Computed values

polar orthorhombic (Pca21) HfO$_2$ with Al on 3.12% of the cation sites and H on 1.56% of the anion sites (stress-free, one quasi-random Hf31AlO63H cell) was studied in DFT (LDA) (remark: not checked against measurements), where its unit-cell edge length a equals 5.179 Å, its lattice parameter b equals 4.964 Å and its lattice parameter c equals 4.980 Å.
planar-constrained hexagonal h-AlN with 8.33% of the cations replaced by Zn and 8.33% by Ti (clamped to the wurtzite phase's (0001) plane at -1% biaxial strain, one quasi-random Al40Zn4Ti4N48 cell) was studied in DFT (PBEsol) (remark: not checked against measurements), where its unit-cell edge length a equals 3.113 Å and its lattice parameter c equals 4.515 Å.